Simulation summary

| crystal | case | functional | remark | segregation energy from its most stable site in bulk Cu (negative if bound) (most stable site) [eV] |
|---|---|---|---|---|
| Ru solute at the Σ13(431)[1̄11] symmetric tilt grain boundary of fcc Cu | 1.02 solute atoms per nm² | GGA-PBEsol | the same calculation in r2SCAN missed its lab check | -0.12 |